Simulation summary

Calculations on SnSi7C2 (Cm) (-0.8% biaxial strain in the (001) plane) with GFN1-xTB (tight binding) yield a mean density of states in a window of roughly ±0.2 eV centred on E$_{F}$ of 0.054 states/eV per atom.
With SevenNet-0 (machine-learned potential), we obtain for Hf2Nb3WN6 (Amm2) a bulk elastic modulus of 296 GPa.
With r2SCAN+D3(BJ), we obtain for HfO3 (Cmcm) (-1% biaxial strain in the (010) plane) an atomic volume of 11.4 Å³ per atom.
Calculations on HfTaTeSSe$_{2}$ (Pm) (+1.2% isotropic strain within the (001) plane) with HSE12 yield a mean density of states in a window of roughly ±0.4 eV centred on E$_{F}$ of 0.345 states/eV per atom.
Calculations on Cs$_{3}$Au$_{2}$I (C2/m) (C2/m ordering) with DFT (PBEsol) yield a ΔE relative to the Immm configuration of -1.681 meV per atom.
Calculations on Rb2CdGeTe4 (I-42m) with rev-vdW-DF2 yield a calculated energy band gap of 0.69 eV.
With PBE0-1/3, we obtain for BaMnSb2O8 (C2/m) (spins parallel) a maximum spin magnetic moment on a single atom of 2.993 μ_B.
Calculations on Zr4HfC4 (I4/m) with HSE06 hybrid DFT yield a mean density of states in a window of roughly ±0.2 eV centred on E$_{F}$ of 0.216 states/eV per atom.